Calculated properties

Crystal & System & Functional & Bader charge of Hf (ground state) [e] & Bader charge of Hf (with the core hole, counting its charge) [e] \\
\hline
hydroxylated m-HfO$_2$($\bar{1}$11) with terminal and bridging OH coverages of 2.3 and 2.3 nm⁻² & surface Hf atom (bonded to 6 O, and to N of the adsorbate; 1.8 Å below the adsorbate-free surface's top heavy atom) beside intact adsorbed MeNH2, surface concentration Γ = 0.76 nm⁻² & r2SCAN on r2SCAN+rVV10 geometries & 2.65 & 2.78 \\